Simulation summary

| compound | case | method | remark | site spin magnetisation (Voronoi-cell integration) [electrons] | atomic s spin population ρs (PAW sphere) [electrons] | spin-up minus spin-down p occupation in the atom's PAW sphere [electrons] | Nd↑ − Nd↓ in the atom's PAW sphere [electrons] |
|---|---|---|---|---|---|---|---|
| beta-Si3N4 | hydrogen–silicon defect pair (H_{i}–Si_{N}), charge -1, spin 1/2, on the N site with 3 Si at a mean 1.74 Å, about C1 symmetry, nucleus: Si with 1 H at 1.57 Å and 3 Si at 2.14 to 2.22 Å, part of the defect and with the most spin | HSE | this charge is never the stable one | 0.253 | 0.053 | 0.023 | 0.031 |